Simulation summary

Within r²SCAN, a substitutional iodine atom in C [Fd-3m] (net charge +1 e) is found to have a separation between the iodine atom and each of its 3 nearest carbon atoms of 1.93 Å, an I–C bond-stretching force constant (3 nearest C neighbours) of 21.9 eV/Å², an I–C distance (4th nearest C atom) of 1.99 Å and a k_stretch(I–C) for the 4th nearest C of 17.4 eV/Å².